Calculated properties

## Ge in place of one Mo atom in the top plane of the Mo(110) surface
RPBE on rescaled rev-vdW-DF2 geometries results
remark: the same calculation in rev-vdW-DF2 missed its lab check on pure metals
substitution energy (Ge taken from solid Ge, Mo returned to solid Mo): -1.44 eV
segregation energy (from the like site 4.4 Å deep, negative if this site is favored): -1.55 eV

## Al/Ir-terminated IrAl(110) with one Al atom 2.2 Å below the surface replaced by Ru
RPBE on rescaled rev-vdW-DF2 geometries results
remark: the same calculation in rev-vdW-DF2 missed its lab check on pure metals
substitution energy (Ru taken from solid Ru, Al returned to solid Al): 3.57 eV
segregation energy (from the like site 4.4 Å deep, negative if this site is favored): -0.39 eV

## Cl in place of one Ni atom 4.3 Å below the Al-terminated NiAl(100) surface
RPBE on rescaled rev-vdW-DF2 geometries results
remark: the same calculation in rev-vdW-DF2 missed its lab check on pure metals; the clean slab may be magnetic
substitution energy (Cl taken from gaseous HCl minus ½ H2, Ni returned to ferromagnetic solid Ni): 4.49 eV

## Si-terminated TaSi2(10-12) slab with Pt substituted at one Si site 1.9 Å below the surface
rev-vdW-DF2 results
remark: this method missed its lab check on pure metals
substitution energy (Pt taken from solid Pt, Si returned to solid Si): 0.58 eV
segregation energy (from the like site 4.2 Å deep, negative if this site is favored): -0.34 eV

## Cl_Si defect 2.5 Å beneath the Ni/Si-terminated (111) surface of NiSi, lattice parameters b < a < c
RPBE on rescaled rev-vdW-DF2 geometries results
remark: the same calculation in rev-vdW-DF2 missed its lab check on pure metals
substitution energy (Cl taken from gaseous HCl minus ½ H2, Si returned to solid Si): 3.58 eV
segregation energy (from the like site 4.9 Å deep, negative if this site is favored): 0.07 eV

## La atom occupying an Ta site in amorphous Ta50Si20N30, unweighted average over sites
RPBE on r2SCAN geometries results
remark: not checked against measurements; a learned potential made the glass
substitution energy (against bulk La and bulk Ta): 0.76 eV

## As_Sc defect 4.9 Å beneath the Al/Sc-terminated (111) surface of Al3Sc, structural relaxation displaces arsenic from the site
r2SCAN+rVV10 on rescaled rev-vdW-DF2 geometries results
remark: the same calculation in rev-vdW-DF2 missed its lab check on pure metals
substitution energy (As taken from gaseous AsH3 minus 3/2 H2, Sc returned to solid Sc): 2.68 eV

## B in place of one Si atom in the top plane of the Mo/Si-terminated tetragonal MoSi2(110) surface, structural relaxation displaces boron from the site
RPBE on rescaled rev-vdW-DF2 geometries results
remark: the same calculation in rev-vdW-DF2 missed its lab check on pure metals
substitution energy (B taken from gaseous BH3 minus 3/2 H2, Si returned to solid Si): 0.41 eV
segregation energy (from the like site 4.5 Å deep, negative if this site is favored): -0.44 eV